First-principles data

Mg2Zn (C2/m), (001) surface, 14.2 Å film
functional: DFT (PBEsol)
remark: doubtful: the k-mesh, or the interpolation on it, may be too coarse
average DOS within approximately ±0.2 eV of the Fermi level: 0.410 states/eV per atom

Cu2Sb-type manganese aluminum germanide(1 0 0) slab (P4/nmm), 5.8 Å thick film
functional: DFT (PBEsol)
average DOS within approximately ±0.2 eV of the Fermi level: 0.788 states/eV per atom
electron spin polarization in an energy window around E$_F$: -21.84 %
maximum atom-resolved spin moment: 2.360 μ_B

orthorhombic nickel monogermanide(0 0 1) slab, 11.5 Å thick film
functional: DFT (PBEsol)
average DOS within approximately ±0.2 eV of the Fermi level: 0.456 states/eV per atom

nickel diarsenide, slab cut parallel to the (001) plane, thickness ~9 Å, Fe replacing the outermost Ni atoms
functional: DFT (PBEsol)
average DOS within approximately ±0.2 eV of the Fermi level: 0.563 states/eV per atom
electron spin polarization in an energy window around E$_F$: -6.45 %
maximum atom-resolved spin moment: 1.293 μ_B

Au3In (Pmmn), (100) surface, 9.4 Å film
functional: DFT (PBE)
average DOS within approximately ±0.2 eV of the Fermi level: 0.402 states/eV per atom

FeB-type lanthanum monosilicide(0 1 0) slab, 7.9 Å thick film
functional: PBE+D3(BJ)
average DOS within approximately ±0.2 eV of the Fermi level: 0.763 states/eV per atom

α-elemental chromium(1 1 1) slab, 9.9 Å thick film
functional: DFT (PBE)
remark: doubtful
average DOS within approximately ±0.2 eV of the Fermi level: 0.829 states/eV per atom

TaC, (001) film, about 9 Å thick
functional: DFT (PBEsol)
average DOS within approximately ±0.2 eV of the Fermi level: 0.315 states/eV per atom

Ge$_2$SiC(11$\bar{2}$0) slab (R3m), 7.1 Å thick film
functional: rSCAN
average DOS within approximately ±0.2 eV of the Fermi level: 0.173 states/eV per atom

Ta$_3$Mo$_3$N$_4$(1 1 0) slab (P4mm), 8.5 Å thick film
functional: r²SCAN+rVV10
average DOS within approximately ±0.2 eV of the Fermi level: 0.531 states/eV per atom

Li4NiPdAs4 (C2/m), (100) surface, 6.3 Å film
functional: PW91
average DOS within approximately ±0.2 eV of the Fermi level: 0.207 states/eV per atom

Pt2Mo-type VNi$_2$(0 1 0) slab (Immm), 5.3 Å thick film
functional: DFT-LDA
average DOS within approximately ±0.2 eV of the Fermi level: 1.722 states/eV per atom

Ta$_2$CuAl (Pmmm)
functional: DFT-LDA
average DOS within approximately ±0.2 eV of the Fermi level: 0.544 states/eV per atom
average Fermi velocity: 3.819 10⁵ m/s

FeS (P4/nmm)
functional: PBE+D3(BJ)
average DOS within approximately ±0.2 eV of the Fermi level: 0.519 states/eV per atom
average Fermi velocity: 3.165 10⁵ m/s

LiAg$_3$Pd$_2$H$_4$(0 1 0) slab (Amm2), 9.2 Å thick film
functional: r2SCAN meta-GGA
average DOS within approximately ±0.2 eV of the Fermi level: 0.126 states/eV per atom

WRuO$_4$ (Cmmm)
functional: DFT (PBEsol)
average DOS within approximately ±0.2 eV of the Fermi level: 0.451 states/eV per atom
G$_H$: 116.8 GPa
VRH Young's modulus: 307.8 GPa

ScNbC$_2$(11$\bar{2}$0) slab (R$\bar{3}$m), 4.8 Å thick film
functional: DFT (PBEsol)
average DOS within approximately ±0.2 eV of the Fermi level: 0.490 states/eV per atom

NiAgCu2 (I-4m2), (100) surface, 5.5 Å film
functional: DFT (PBEsol)
average DOS within approximately ±0.2 eV of the Fermi level: 0.722 states/eV per atom

aluminium antimonide(1 0 0) slab (I$\bar{4}$m2), 13.7 Å thick film
functional: r2SCAN meta-GGA
average DOS within approximately ±0.2 eV of the Fermi level: 0.372 states/eV per atom

elemental tin (P6$_3$/mmc)
functional: DFT (PBE)
remark: doubtful
average DOS within approximately ±0.2 eV of the Fermi level: 0.056 states/eV per atom

Mg$_3$Sn, slab cut parallel to the (0001) plane, roughly 13 angstroms thick
functional: PW91
average DOS within approximately ±0.2 eV of the Fermi level: 0.404 states/eV per atom

CoNiCu (Imm2)
functional: DFT (PBE)
average DOS within approximately ±0.2 eV of the Fermi level: 1.141 states/eV per atom
average Fermi velocity: 2.407 10⁵ m/s
electron spin polarization in an energy window around E$_F$: -73.04 %
maximum atom-resolved spin moment: 1.639 μ_B

molybdenum(1 1 1) slab, 7.3 Å thick film
functional: revPBE
average DOS within approximately ±0.2 eV of the Fermi level: 0.955 states/eV per atom

PdNi$_3$GeSi(0 1 0) slab (P2$_1$/m), 5.6 Å thick film
functional: DFT (PBE)
average DOS within approximately ±0.2 eV of the Fermi level: 0.623 states/eV per atom